DFT (LDA) gives Bi_Te (site 2 of 4) in 1T'-MoTe₂ (12.5% Bi-doped) a density of states within about 0.4 eV of the Fermi level of 0.431 states/eV per atom.